Computed values

NbCr3Al2C2 in P3m1, -3% biaxial strain in the (0001) plane / HSE06 / calculated band gap 0.00 eV
KPH in P1, +3% [100] uniaxial strain / CAM-B3LYP / calculated smallest direct gap 5.672 eV
Pd4MoW in P4/mmm / EAM (force field) / volume 15.9 Å³/atom
PdHg2Zn2 in R-3m / PBEsol / density of states within about 0.2 eV of the Fermi level 0.267 states/eV per atom
SnZn3CdO6 in R3m / PBEsol / volume 12.6 Å³/atom
Lu2Ge2O5 in P-3m1, using the Sc2Ge2O5 cell parameters / rev-vdW-DF2 (remark: doubtful) / mean electron mass 0.62 m_e
antimony(III) telluride in P-3m1, uniaxial ε_[1-100] = +3%, ε_⊥ = 0 / SCAN+rVV10 / calculated band gap 0.19 eV; vs observed: Sb2Te3 (phase not stated): band gap = 0.3 eV (approximate value, p-type)
AlCoFe in I4mm / r²SCAN (remark: doubtful) / volume 12.0 Å³/atom
Al2In3P5 in R3m / r²SCAN / onset of strong absorption (10 per μm) 2.853 eV / reflectance at 589 nm 29.60 % / refractive index at 589 nm 3.381 / extinction coefficient at 589 nm 0.125 / refractive index at 193 nm 1.527 / extinction coefficient at 193 nm 2.746
Fe6CSi2 in P-62m, spins ferromagnetic / HSE06 / density of states within about 0.2 eV of the Fermi level 0.210 states/eV per atom / spin polarisation near the Fermi level 31.72 % / largest spin moment on one atom 2.726 μB
Ni7Pt in P-6m2 / PBEsol / elastic constant C44 60.68 GPa / Poisson's ratio (Hill average) 0.339 / longitudinal speed of sound in a polycrystal 5.521 km/s / transverse speed of sound in a polycrystal 2.725 km/s / elastic Debye temperature 408.2 K
pavonite (Bi3AgS5), +3% isotropic strain within the (100) plane / r²SCAN (remark: doubtful) / hole mass (harmonic mean over directions) 0.735 m_e
ZnPtSr2 in P21/m / r²SCAN / density 6.315 g/cm³ / mean distance to the nearest neighbour 2.871 Å / lattice constant a 6.166 Å / lattice constant b 4.452 Å / lattice constant c 8.815 Å / β of the conventional cell 108.7 °
Pb2Zn3STe4 in R3m / HSE06 / calculated smallest direct gap 1.065 eV
cubic cobalt(II) oxide in Fm-3m, +1.6% biaxial strain in (110), no Poisson relaxation / PBEsol+DMFT (remark: not the ground state) / calculated band gap 3.63 eV
NbTaLa2O8 in C2, +1.6% isotropic strain within the (100) plane / PBEsol / hole mass (harmonic mean over directions) 1.849 m_e